Formula & Symmetry & System & Method & Remark & Result \\
\hline
InGaAs2 & R3m & - & PET-OMAD-S (machine-learned potential) & - & mean atomic volume 25.5 Å^3/atom \\
WMoSe2Te2 & P-6m2 & Cl at the Se position (ClSe), 1 in 8 & LAK & doubtful: it includes the strain energy of another functional's geometry & substitution energy E_sub 0.39 eV \\
CeO2 & I41/amd & neutral F interstitial, 30-atom cell, Ce-rich & LDA & - & defect formation energy -1.21 eV \\
beta-trisilicon tetranitride & - & O at the N position (ON) (site 2 of 2), 1 in 16 & GGA-PBE & doubtful: it includes the strain energy of another functional's geometry & substitution energy E_sub 1.06 eV \\
AgPt3Au2 & C2 & (100) surface, 4.6 Å film & r²SCAN & - & avg. NN distance rNN 2.739 Å; vertical distance between the film's topmost and bottommost nuclei 2.850 Å; closest atom–atom distance 2.644 Å \\
FeSbAs(100) surface & Pmn21 & 7.5 Å film & MACE-MPA-0 (machine-learned potential) & - & surface energy 1.08 J/m² \\
YSc2In2N5 & C2/m & - & MACE-MPA-0 (machine-learned potential) & - & lowest Γ-point phonon frequency excluding acoustic modes (imaginary reported as negative) 109.1 cm⁻¹ \\
Au2As2P & C2/m & - & PET-OMat-S (machine-learned potential) & - & GH 21.51 GPa; Young's modulus (Voigt–Reuss–Hill average) 58.08 GPa; frequency of the highest optical mode at Γ in the computed cell 383.0 cm⁻¹; ΔH_mix relative to Au2P3 (C2/m) and Au2As3 (C2/m) 56.96 meV/atom; Poisson's ratio (Hill) 0.350; longitudinal sound speed in the polycrystalline material 3.286 km s⁻¹ \\
rubidium germanium trichloride (RbGeCl3) & P21/m & (100) surface plane, 5.5 Å film & HSE06@PBE & - & electron affinity 2.10 eV \\
Ni2CuAl3 & P4mm & Ga at the Ni position (GaNi) (next to 9 Al, 1 Cu and 4 Ni), 1 in 8 & r²SCAN+rVV10 & - & density of states within about 0.4 eV of the Fermi energy 0.309 states/eV per atom \\
2H-tungsten telluride & P63/mmc & two-dimensional (2D) nanosheet, 4 layers & LDA & - & electron affinity 3.83 eV \\
CoNiB2 & Amm2 & C at the B position (CB) (next to 2 B), 25% C & LDA & doubtful: the average over energy may be far from the value at the Fermi level itself, and can even change the other way & density of states within about 0.4 eV of the Fermi energy 0.480 states/eV per atom \\
InGaS2 & P-3m1 & two-dimensional (2D) nanosheet, 2 layers & r²SCAN+D4 & - & electron affinity 4.14 eV \\
tin triphosphide (SnP3) & R-3m & (10-11) surface plane, 16.3 Å film & PBE+D3 & - & WF 4.38 eV \\
Sc3In3Ga2BAl3N12 & P3 & - & PET-OMat-S (machine-learned potential) & - & transverse sound velocity vt of the polycrystalline aggregate 3.813 km s⁻¹; Debye temperature from elastic constants 545.6 K \\
Sc2NiAl3 & P-3m1 & - & GGA-PBEsol & - & mean atomic volume 16.3 Å^3/atom \\